Simulation summary

Compound; Symmetry; Theory; Result
orthorhombic Cu2Ni2MnGd (211) surface; #44; DFT-r2SCAN; surface energy per unit area 1.64 J m-2
wurtzite AlN; -; r²SCAN, an upper bound; "potential well depth ΔE of the polar state 112.2 meV atom⁻¹; polarization switching barrier 119.1 meV atom⁻¹"